Computed values

At the r2SCAN on an unrelaxed geometry taken from a crystal level, gaseous Ni(thd)2(phen) (from the P-1 crystal, 2 f.u. per primitive cell, disorder replaced by an ordered model) shows a S = 0 state energy relative to S = 1 of 169 kJ/mol.